Interstitial H (charge 0; as H on metal; nearest metals Zn at 1.8 Å, Zn at 1.8 Å, In at 2.7 Å, Ga at 2.9 Å and In at 3.1 Å) in amorphous InGaZnO4 of low density (4.75 g/cm³) was studied in HSE06 on r2SCAN geometries (remark: not checked against measurements; a learned potential made the glass; the structure isn't a minimum in HSE06; this form is never the stable one in HSE06), where its second-moment width √M<sub>2</sub> of the full In, Ga and H ESR hyperfine envelope equals 16.9 mT, its root-mean-square width of the entire electron spin resonance spectrum arising from indium, gallium and hydrogen hyperfine interactions (neglecting the nucleus that broadens it most) equals 7.6 mT and its normalized participation ratio of the spin density (~170-atom cell) equals 0.042.

Within HSE06 on r2SCAN geometries, interstitial H (charge 0; as H on metal; nearest metals Zn at 1.7 Å, In at 2.0 Å, Zn at 3.1 Å, In at 3.2 Å and Ga at 3.3 Å) in amorphous In-Ga-Zn oxide (In:Ga:Zn = 2:1:2) (remark: not checked against measurements; a learned potential made the glass; the structure isn't a minimum in HSE06; this form is never the stable one in HSE06) is found to have a second-moment width √M<sub>2</sub> of the full In, Ga and H ESR hyperfine envelope of 29.3 mT, a root-mean-square width of the entire electron spin resonance spectrum arising from indium, gallium and hydrogen hyperfine interactions (neglecting the nucleus that broadens it most) of 17.7 mT and a normalized participation ratio of the spin density (~160-atom cell) of 0.045.

An O vacancy holding one H (charge 0; as H on metal; the missing O was bonded to 1 Ga and 2 Zn; nearest metals Zn at 1.4 Å, Zn at 2.0 Å, Ga at 2.6 Å, Ga at 3.2 Å and Zn at 3.5 Å) in amorphous Ga-Zn oxide (Ga:Zn = 1:2) was studied in HSE06 on r2SCAN geometries (remark: not checked against measurements; a learned potential made the glass; this form is never the stable one in HSE06), where its second-moment width √M<sub>2</sub> of the full In, Ga and H ESR hyperfine envelope equals 58.7 mT, its root-mean-square width of the entire electron spin resonance spectrum arising from indium, gallium and hydrogen hyperfine interactions (neglecting the nucleus that broadens it most) equals 0.6 mT and its normalized participation ratio of the spin density (~160-atom cell) equals 0.043.

Within DFT (r2SCAN), an O vacancy holding one H (charge 0; as H on metal; the missing O was bonded to 2 In, 1 Ga and 1 Zn; nearest metals In at 2.0 Å, In at 2.0 Å, In at 2.6 Å, In at 3.3 Å and Ga at 3.5 Å) in amorphous indium gallium zinc oxide with an atomic ratio of In:Ga:Zn = 5:1:3 (remark: not checked against measurements; a learned potential made the glass; the structure isn't a minimum in HSE06; it may ionize in a larger cell; this form is never the stable one in HSE06) is found to have a second-moment width √M<sub>2</sub> of the full In, Ga and H ESR hyperfine envelope of 306.0 mT, a root-mean-square width of the entire electron spin resonance spectrum arising from indium, gallium and hydrogen hyperfine interactions (neglecting the nucleus that broadens it most) of 99.6 mT and a normalized participation ratio of the spin density (~170-atom cell) of 0.077.

Within HSE06 on r2SCAN geometries, an O vacancy (charge +1; the missing O was bonded to 3 Zn; nearest metals Zn at 1.9 Å, Zn at 1.9 Å, Zn at 2.5 Å, Zn at 3.0 Å and Zn at 3.0 Å) in amorphous indium gallium zinc oxide with an atomic ratio of In:Ga:Zn = 1:1:4 (remark: not checked against measurements; a learned potential made the glass; it may ionize in a larger cell; this form is never the stable one in HSE06) is found to have a second-moment width √M<sub>2</sub> of the full In, Ga and H ESR hyperfine envelope of 26.4 mT, a root-mean-square width of the entire electron spin resonance spectrum arising from indium, gallium and hydrogen hyperfine interactions (neglecting the nucleus that broadens it most) of 14.7 mT and a normalized participation ratio of the spin density (~160-atom cell) of 0.066.

An O vacancy holding one H (charge 0; as H on metal; the missing O was bonded to 3 In; nearest metals In at 2.0 Å, In at 2.1 Å, In at 2.1 Å, Ga at 3.5 Å and In at 3.8 Å) in amorphous indium gallium zinc oxide with an atomic ratio of In:Ga:Zn = 3:1:1 was studied in HSE06 on r2SCAN geometries (remark: not checked against measurements; a learned potential made the glass; it may ionize in a larger cell; this form is never the stable one in HSE06), where its second-moment width √M<sub>2</sub> of the full In, Ga and H ESR hyperfine envelope equals 506.8 mT, its root-mean-square width of the entire electron spin resonance spectrum arising from indium, gallium and hydrogen hyperfine interactions (neglecting the nucleus that broadens it most) equals 30.5 mT and its normalized participation ratio of the spin density (~170-atom cell) equals 0.029.

Within DFT (r2SCAN), an O vacancy (charge +1; the missing O was bonded to 1 In and 2 Zn; nearest metals Zn at 1.8 Å, In at 2.0 Å, Zn at 2.3 Å, Zn at 3.4 Å and Zn at 3.5 Å) in amorphous In-Zn-O with In:Zn = 1:1 (remark: not checked against measurements; a learned potential made the glass; this form is never the stable one in HSE06) is found to have a second-moment width √M<sub>2</sub> of the full In, Ga and H ESR hyperfine envelope of 314.4 mT, a root-mean-square width of the entire electron spin resonance spectrum arising from indium, gallium and hydrogen hyperfine interactions (neglecting the nucleus that broadens it most) of 4.8 mT and a normalized participation ratio of the spin density (~160-atom cell) of 0.051.

Within DFT (r2SCAN), interstitial H (charge 0; as H on metal; nearest metals Zn at 1.7 Å, Zn at 1.8 Å, Zn at 2.1 Å, Zn at 3.0 Å and Zn at 3.1 Å) in amorphous In-Zn oxide (In:Zn = 1:5) (remark: not checked against measurements; a learned potential made the glass; the structure isn't a minimum in HSE06; this form is never the stable one in HSE06) is found to have a second-moment width √M<sub>2</sub> of the full In, Ga and H ESR hyperfine envelope of 8.3 mT, a root-mean-square width of the entire electron spin resonance spectrum arising from indium, gallium and hydrogen hyperfine interactions (neglecting the nucleus that broadens it most) of 2.3 mT and a normalized participation ratio of the spin density (~150-atom cell) of 0.086.

Within DFT (r2SCAN), interstitial H (charge 0; as H on metal; nearest metals In at 2.2 Å, Ga at 2.7 Å, Ga at 2.9 Å, Zn at 3.0 Å and Zn at 3.0 Å) in amorphous In-Ga-Zn oxide (In:Ga:Zn = 1:3:2) (remark: not checked against measurements; a learned potential made the glass; this form is never the stable one in HSE06) is found to have a second-moment width √M<sub>2</sub> of the full In, Ga and H ESR hyperfine envelope of 43.1 mT, a root-mean-square width of the entire electron spin resonance spectrum arising from indium, gallium and hydrogen hyperfine interactions (neglecting the nucleus that broadens it most) of 22.1 mT and a normalized participation ratio of the spin density (~170-atom cell) of 0.021.

An O vacancy holding two H (charge +1; as two H on metals; the missing O was bonded to 2 Ga and 1 Zn; nearest metals Zn at 1.8 Å, Ga at 1.9 Å, Ga at 2.2 Å, Ga at 3.0 Å and Ga at 3.3 Å) in amorphous Ga-Zn-O with Ga:Zn = 2:1 was studied in LAK on r2SCAN geometries (remark: not checked against measurements; a learned potential made the glass; the structure isn't a minimum in HSE06; this form is never the stable one in HSE06), where its second-moment width √M<sub>2</sub> of the full In, Ga and H ESR hyperfine envelope equals 15.2 mT, its root-mean-square width of the entire electron spin resonance spectrum arising from indium, gallium and hydrogen hyperfine interactions (neglecting the nucleus that broadens it most) equals 9.0 mT and its normalized participation ratio of the spin density (~170-atom cell) equals 0.051.

An O vacancy (charge +1) in amorphous indium gallium zinc oxide with an atomic ratio of In:Ga:Zn = 4:1:1 was studied in DFT (r2SCAN) (remark: not checked against measurements; a learned potential made the glass; such forms are almost never the stable ones; most sites may ionize in a larger cell), where its total In, Ga and H hyperfine broadening of the ESR signal (1σ), average of 11 sites equals 249.6 mT, its lowest root-mean-square width of the overall ESR hyperfine envelope from In, Ga and H nuclei among 11 sites equals 69.5 mT, its largest overall EPR linewidth (standard deviation) from In, Ga and H hyperfine interactions across 11 sites equals 637.1 mT and its site-to-site variability (1σ) of the overall EPR envelope width, taken as a standard deviation, from In, Ga and H hyperfine structure (11 sites) equals 156.3 mT.

Within LAK on r2SCAN geometries, an O vacancy (charge +1; the missing O was bonded to 1 In and 2 Ga; nearest metals Ga at 1.8 Å, Ga at 2.0 Å, In at 2.3 Å, In at 3.3 Å and Ga at 3.5 Å) in amorphous In-Ga-O with In:Ga = 1:2 (remark: not checked against measurements; a learned potential made the glass; it may ionize in a larger cell; this form is never the stable one in HSE06) is found to have a second-moment width √M<sub>2</sub> of the full In, Ga and H ESR hyperfine envelope of 107.8 mT, a root-mean-square width of the entire electron spin resonance spectrum arising from indium, gallium and hydrogen hyperfine interactions (neglecting the nucleus that broadens it most) of 28.3 mT and a normalized participation ratio of the spin density (~180-atom cell) of 0.035.

Within LAK on r2SCAN geometries, an O vacancy (charge +1; the missing O was bonded to 2 Ga; nearest metals Ga at 1.8 Å, Ga at 1.9 Å, Ga at 2.6 Å, Ga at 3.6 Å and Ga at 3.6 Å) in Ga<sub>2</sub>O<sub>3</sub> in the amorphous phase (remark: not checked against measurements; a learned potential made the glass; the structure isn't a minimum in HSE06; this form is never the stable one in HSE06) is found to have a second-moment width √M<sub>2</sub> of the full In, Ga and H ESR hyperfine envelope of 84.3 mT, a root-mean-square width of the entire electron spin resonance spectrum arising from indium, gallium and hydrogen hyperfine interactions (neglecting the nucleus that broadens it most) of 8.7 mT and a normalized participation ratio of the spin density (~180-atom cell) of 0.030.

Interstitial H (charge 0; as H on metal; nearest metals In at 2.1 Å, Ga at 2.7 Å, In at 2.8 Å, In at 3.2 Å and Ga at 3.2 Å) in amorphous In-Ga-O with In:Ga = 2:1 was studied in LAK on r2SCAN geometries (remark: not checked against measurements; a learned potential made the glass; the structure isn't a minimum in HSE06; this form is never the stable one in HSE06), where its second-moment width √M<sub>2</sub> of the full In, Ga and H ESR hyperfine envelope equals 26.6 mT, its root-mean-square width of the entire electron spin resonance spectrum arising from indium, gallium and hydrogen hyperfine interactions (neglecting the nucleus that broadens it most) equals 19.5 mT and its normalized participation ratio of the spin density (~180-atom cell) equals 0.019.

Within DFT (r2SCAN), an O vacancy (charge +1; the missing O was bonded to 1 In, 1 Ga and 1 Zn; nearest metals Zn at 1.7 Å, Ga at 2.0 Å, In at 2.2 Å, Ga at 2.8 Å and Zn at 3.5 Å) in amorphous In-Ga-Zn oxide (In:Ga:Zn = 2:1:1) (remark: not checked against measurements; a learned potential made the glass; it may ionize in a larger cell; this form is never the stable one in HSE06) is found to have a second-moment width √M<sub>2</sub> of the full In, Ga and H ESR hyperfine envelope of 50.3 mT, a root-mean-square width of the entire electron spin resonance spectrum arising from indium, gallium and hydrogen hyperfine interactions (neglecting the nucleus that broadens it most) of 12.9 mT and a normalized participation ratio of the spin density (~170-atom cell) of 0.058.

An O vacancy (charge +1; the missing O was bonded to 1 Ga and 3 Zn; nearest metals Ga at 1.6 Å, Zn at 2.0 Å, Zn at 2.0 Å, Zn at 2.6 Å and Zn at 3.5 Å) in amorphous In-Ga-Zn oxide (In:Ga:Zn = 1:3:6) was studied in DFT (r2SCAN) (remark: not checked against measurements; a learned potential made the glass; this form is never the stable one in HSE06), where its second-moment width √M<sub>2</sub> of the full In, Ga and H ESR hyperfine envelope equals 65.6 mT, its root-mean-square width of the entire electron spin resonance spectrum arising from indium, gallium and hydrogen hyperfine interactions (neglecting the nucleus that broadens it most) equals 3.8 mT and its normalized participation ratio of the spin density (~150-atom cell) equals 0.047.

An O vacancy (charge +1; the missing O was bonded to 1 In and 3 Zn; nearest metals Zn at 1.8 Å, In at 2.0 Å, Zn at 2.5 Å, Zn at 2.8 Å and Zn at 3.7 Å) in amorphous indium gallium zinc oxide with an atomic ratio of In:Ga:Zn = 5:1:6 was studied in LAK on r2SCAN geometries (remark: not checked against measurements; a learned potential made the glass; it may ionize in a larger cell; this form is never the stable one in HSE06), where its second-moment width √M<sub>2</sub> of the full In, Ga and H ESR hyperfine envelope equals 287.4 mT, its root-mean-square width of the entire electron spin resonance spectrum arising from indium, gallium and hydrogen hyperfine interactions (neglecting the nucleus that broadens it most) equals 7.7 mT and its normalized participation ratio of the spin density (~160-atom cell) equals 0.045.

Within HSE06 on r2SCAN geometries, an O vacancy (charge +1; the missing O was bonded to 2 Ga and 1 Zn; nearest metals Ga at 1.9 Å, Zn at 2.2 Å, Ga at 2.9 Å, Ga at 3.0 Å and Ga at 3.6 Å) in amorphous Ga-Zn oxide (Ga:Zn = 1:1) (remark: not checked against measurements; a learned potential made the glass; this form is never the stable one in HSE06) is found to have a second-moment width √M<sub>2</sub> of the full In, Ga and H ESR hyperfine envelope of 32.6 mT, a root-mean-square width of the entire electron spin resonance spectrum arising from indium, gallium and hydrogen hyperfine interactions (neglecting the nucleus that broadens it most) of 1.3 mT and a normalized participation ratio of the spin density (~160-atom cell) of 0.038.

Within DFT (r2SCAN), an O vacancy (charge +1; the missing O was bonded to 1 In and 2 Zn; nearest metals Zn at 1.7 Å, Zn at 2.2 Å, In at 2.2 Å, Zn at 2.8 Å and In at 3.2 Å) in amorphous In-Ga-Zn oxide (In:Ga:Zn = 1:1:2) (remark: not checked against measurements; a learned potential made the glass; it may ionize in a larger cell; this form is never the stable one in HSE06) is found to have a second-moment width √M<sub>2</sub> of the full In, Ga and H ESR hyperfine envelope of 76.2 mT, a root-mean-square width of the entire electron spin resonance spectrum arising from indium, gallium and hydrogen hyperfine interactions (neglecting the nucleus that broadens it most) of 25.2 mT and a normalized participation ratio of the spin density (~160-atom cell) of 0.102.

Within HSE06 on r2SCAN geometries, an O vacancy (charge +1; the missing O was bonded to 1 In, 1 Ga and 1 Zn; nearest metals Ga at 1.7 Å, Zn at 2.0 Å, In at 2.1 Å, In at 3.2 Å and Zn at 3.5 Å) in amorphous indium gallium zinc oxide with an atomic ratio of In:Ga:Zn = 2:3:1 (remark: not checked against measurements; a learned potential made the glass; this form is never the stable one in HSE06) is found to have a second-moment width √M<sub>2</sub> of the full In, Ga and H ESR hyperfine envelope of 588.6 mT, a root-mean-square width of the entire electron spin resonance spectrum arising from indium, gallium and hydrogen hyperfine interactions (neglecting the nucleus that broadens it most) of 22.9 mT and a normalized participation ratio of the spin density (~170-atom cell) of 0.023.

An O vacancy (charge +1; the missing O was bonded to 3 Ga; nearest metals Ga at 2.0 Å, Ga at 2.0 Å, Ga at 2.4 Å, In at 3.4 Å and Ga at 3.7 Å) in amorphous In-Ga-O with In:Ga = 1:1 was studied in HSE06 on r2SCAN geometries (remark: not checked against measurements; a learned potential made the glass; it may ionize in a larger cell; this form is never the stable one in HSE06), where its second-moment width √M<sub>2</sub> of the full In, Ga and H ESR hyperfine envelope equals 149.1 mT, its root-mean-square width of the entire electron spin resonance spectrum arising from indium, gallium and hydrogen hyperfine interactions (neglecting the nucleus that broadens it most) equals 33.6 mT and its normalized participation ratio of the spin density (~180-atom cell) equals 0.019.

Within DFT (r2SCAN), an O vacancy holding one H (charge 0; as H on metal; the missing O was bonded to 2 Ga and 1 Zn; nearest metals Ga at 1.9 Å, Ga at 2.0 Å, Ga at 2.5 Å, Zn at 2.5 Å and Zn at 3.1 Å) in amorphous Ga-Zn-O with Ga:Zn = 1:5 (remark: not checked against measurements; a learned potential made the glass; this form is never the stable one in HSE06) is found to have a second-moment width √M<sub>2</sub> of the full In, Ga and H ESR hyperfine envelope of 69.9 mT, a root-mean-square width of the entire electron spin resonance spectrum arising from indium, gallium and hydrogen hyperfine interactions (neglecting the nucleus that broadens it most) of 2.0 mT and a normalized participation ratio of the spin density (~150-atom cell) of 0.046.

Within LAK on r2SCAN geometries, interstitial H (charge 0; as H on metal; nearest metals Zn at 1.7 Å, Ga at 1.9 Å, In at 2.9 Å, Ga at 3.1 Å and In at 3.1 Å) in amorphous indium gallium zinc oxide with an atomic ratio of In:Ga:Zn = 2:2:1 (remark: not checked against measurements; a learned potential made the glass; the structure isn't a minimum in HSE06; this form is never the stable one in HSE06) is found to have a second-moment width √M<sub>2</sub> of the full In, Ga and H ESR hyperfine envelope of 13.6 mT, a root-mean-square width of the entire electron spin resonance spectrum arising from indium, gallium and hydrogen hyperfine interactions (neglecting the nucleus that broadens it most) of 7.6 mT and a normalized participation ratio of the spin density (~170-atom cell) of 0.051.

An O vacancy (charge +1; the missing O was bonded to 2 In and 2 Ga; nearest metals Ga at 1.8 Å, Ga at 1.9 Å, In at 2.2 Å, In at 2.4 Å and Ga at 3.5 Å) in amorphous indium gallium zinc oxide with an atomic ratio of In:Ga:Zn = 3:2:1 was studied in LAK on r2SCAN geometries (remark: not checked against measurements; a learned potential made the glass; this form is never the stable one in HSE06), where its second-moment width √M<sub>2</sub> of the full In, Ga and H ESR hyperfine envelope equals 37.1 mT, its root-mean-square width of the entire electron spin resonance spectrum arising from indium, gallium and hydrogen hyperfine interactions (neglecting the nucleus that broadens it most) equals 22.0 mT and its normalized participation ratio of the spin density (~170-atom cell) equals 0.054.

Within HSE06 on r2SCAN geometries, an O vacancy (charge +1; the missing O was bonded to 2 In and 2 Zn; nearest metals Zn at 2.0 Å, In at 2.0 Å, In at 2.4 Å, Zn at 2.8 Å and In at 3.4 Å) in amorphous In-Ga-Zn oxide (In:Ga:Zn = 2:1:3) (remark: not checked against measurements; a learned potential made the glass; it may ionize in a larger cell; this form is never the stable one in HSE06) is found to have a second-moment width √M<sub>2</sub> of the full In, Ga and H ESR hyperfine envelope of 465.4 mT, a root-mean-square width of the entire electron spin resonance spectrum arising from indium, gallium and hydrogen hyperfine interactions (neglecting the nucleus that broadens it most) of 20.1 mT and a normalized participation ratio of the spin density (~160-atom cell) of 0.037.

Interstitial H (charge 0; as H on metal; nearest metals Ga at 2.1 Å, Ga at 2.2 Å, Ga at 2.9 Å, Ga at 2.9 Å and In at 3.1 Å) in amorphous In-Ga-O with In:Ga = 1:5 was studied in DFT (r2SCAN) (remark: not checked against measurements; a learned potential made the glass; the structure isn't a minimum in HSE06; this form is never the stable one in HSE06), where its second-moment width √M<sub>2</sub> of the full In, Ga and H ESR hyperfine envelope equals 21.2 mT, its root-mean-square width of the entire electron spin resonance spectrum arising from indium, gallium and hydrogen hyperfine interactions (neglecting the nucleus that broadens it most) equals 7.2 mT and its normalized participation ratio of the spin density (~180-atom cell) equals 0.020.

Within LAK on r2SCAN geometries, an O vacancy holding one H (charge 0; as H on metal; the missing O was bonded to 1 In and 3 Zn; nearest metals In at 1.9 Å, Zn at 1.9 Å, In at 2.4 Å, In at 2.6 Å and Zn at 3.2 Å) in amorphous In-Zn-O with In:Zn = 1:2 (remark: not checked against measurements; a learned potential made the glass; it may ionize in a larger cell; this form is never the stable one in HSE06) is found to have a second-moment width √M<sub>2</sub> of the full In, Ga and H ESR hyperfine envelope of 178.5 mT, a root-mean-square width of the entire electron spin resonance spectrum arising from indium, gallium and hydrogen hyperfine interactions (neglecting the nucleus that broadens it most) of 5.3 mT and a normalized participation ratio of the spin density (~160-atom cell) of 0.072.